DFT results

Calculations on ordered MnSe0.5Te0.5 [Pmmn, No. 59] with HSE06 (remark: not the ground state) yield a magnetic moment per atom of 2.50 μ_B/atom.
Calculations on HfS3 [Cmcm, No. 63] ((010)-plane biaxial strain: -1%) with r2SCAN+D3(BJ) yield a cell volume per atom of 20.3 Å3/atom.